Computed values

formula & symmetry & case & theory & theoretical E$_{g}$ [eV] \\
\hline
Mg4ZnHg3F8 & R-3m & - & HSE06 & 0.00 \\
Ta$_{2}$PdTe$_{6}$ & C2/m & 2D form, number of layers: 2 & rev-vdW-DF2 & 0.00 \\
V$_{3}$CaO$_{8}$ & C2/m & (110) surface, thickness t = 4.7 Å & HSE06 & 2.93 \\
In$_{5}$N$_{2}$As$_{2}$Sb & Cm & (010) surface, thickness t = 4.0 Å & r2SCAN & 1.78 \\
Bi2SSeTe & #11 & - & GW (G0W0 from r2SCAN) & 0.77 \\
PtSeS & P3m1 & - & N12-SX & 0.80 \\
Heusler AlCo$_{2}$Nb & Fm$\bar{3}$m & - & SOGGA & 0.00 \\
Sn$_{2}$Au$_{2}$PdSb$_{2}$ & C2/m & (110) surface, thickness t = 11.9 Å & HISS+SOC & 0.00 \\
GdPdSb2 & P4/nmm & (100) surface, 8.8 Å film & r2SCAN & 0.00 \\
IrBa$_{3}$C$_{3}$N$_{3}$ & P6$_{3}$/m & (0001) surface, thickness t = 5.7 Å & HSE06 & 0.76 \\
Sc2PdCu2 & P4/mbm & (100) surface, 13.7 Å film & r2SCAN+rVV10 & 0.00 \\
Hg2Al5In3Sb8Te2 & Pm & - & r2SCAN & 0.79 \\
IrTaSi & Pnma & - & r2SCAN+D3(BJ) & 0.00 \\
Ag2RhI6 & R-3 & - & HSE06+D3(BJ) & 0.00 \\
CrZrV$_{2}$N$_{4}$ & Pmmm & - & PBEsol+DMFT & 0.00 \\
Cu$_{3}$AlNi & Cm & - & HISS & 0.00 \\
iridium monoboride (IrB) & Pnma & - & HSE06 & 0.00 \\
Zn$_{3}$Au$_{2}$Sc$_{2}$ & C2/m & (100) surface, thickness t = 8.8 Å & PBEsol & 0.00 \\
Hf2WIrO8 & Cmm2 & (010) face, d_slab = 10.2 Å & HSE06 & 0.00 \\
Al$_{5}$Pt$_{4}$Rh & P4/m & (110) surface, thickness t = 9.5 Å & HSE06 & 0.00 \\
Al$_{2}$Ag$_{3}$Ni$_{2}$Cu & Pmm2 & - & r2SCAN & 0.00 \\
Al$_{5}$CuCo$_{2}$Ru$_{2}$ & P4/mmm & - & HSE06 & 0.00 \\
Sr$_{3}$NaSb$_{2}$H & Immm & (100) surface, thickness t = 9.4 Å & HISS & 0.54 \\
Cd$_{3}$Se$_{2}$Te & Imm2 & (010) surface, thickness t = 6.6 Å & HISS & 2.33 \\
NbScB$_{3}$ & Cmcm & (001) surface, thickness t = 10.9 Å & HSE06 & 0.00 \\
ZnBeGe$_{2}$As$_{4}$ & I$\bar{4}$ & (100) surface, thickness t = 8.3 Å & HSE06 & 0.94 \\
AlGa$_{2}$ScO$_{6}$ & C2/c & - & HISS & 6.10 \\
Bi2O2Se & C2/c & (100) surface, 4.1 Å film & HSE06 & 2.64 \\
NbTaC$_{2}$ & I4$_{1}$/amd & (001) surface, thickness t = 11.1 Å & PBEsol & 0.00 \\
Al$_{3}$CoPtRh & P4mm & - & PBEsol & 0.00 \\
Ti2CoIn & C2/m & (100) surface, 18.5 Å film & HSE06 & 0.00 \\
KCl$_{2}$ & C2/m & (010) surface, thickness t = 4.3 Å & r2SCAN & 3.04 \\